Simulation summary

## galena (PbS) (Fm-3m), (001) surface, 14.8 Å film
GGA-PBEsol results
electron affinity χ: 3.6 eV
experiment: PbS (Fm-3m): electron affinity = 4.6 eV (300 K)

## ZrSnS4 (P2/m), sheet, 2 layers
LDA results
electron affinity χ: 6.7 eV

## SnBiSbTe4 (R3m), atomically thin sheet, N = 2 layers
HSE results
remark: doubtful
electron affinity χ: 4.2 eV

## Pb2SSe (R-3m), (11-20) slab, 4.2 Å slab
GGA-PBEsol results
electron affinity χ: 3.2 eV

## CsGaS2-mC16 (C2/c), (001) surface, 5.5 Å film
GGA-PBE results
electron affinity χ: 2.2 eV

## InTe, sheet
HSE results
electron affinity χ: 3.8 eV

## In2TeSe (R3m), atomically thin sheet, N = 2 layers
PBE+D3(BJ) results
remark: doubtful
electron affinity χ: 4.3 eV

## ZnSe, (10-10)-cut slab, t ≈ 10 Å, outermost Se atoms replaced with O
PBE+D3(BJ) results
electron affinity χ: 4.6 eV

## alpha-cristobalite SiO2 (P4_12_12), (001) slab, 5.3 Å slab
HSE06@PBE results
electron affinity χ: 3.8 eV
experiment: SiO2 (amorphous): electron affinity = 0.9 eV (298 K)

## BaAl2P2 (P6_3/mmc), (11-20) slab, 6.0 Å slab
BLYP results
electron affinity χ: 2.3 eV

## InGaSbAs (R3m), (11-20) slab, 8.8 Å slab
RPBE results
electron affinity χ: 3.9 eV

## Ta3N5, (001)-cut slab, t ≈ 10 Å, outermost Ta atoms replaced with V
GGA-PBEsol results
electron affinity χ: 4.6 eV